* ordered Si0.5Ge0.5 [P-6m2, no. 187]: GFN1-xTB (tight binding) bulk modulus 78 GPa
* CsGaF4 [I-4m2, no. 119]: SevenNet-l3i5 (machine-learned potential) bulk modulus 13 GPa
* ordered Sn0.125Si0.375Ge0.5 [P-43m, no. 215]: PBEsol bulk modulus 73 GPa
* SnGe4Pb [P3m1]: PET-OMat-S (machine-learned potential) bulk modulus 44 GPa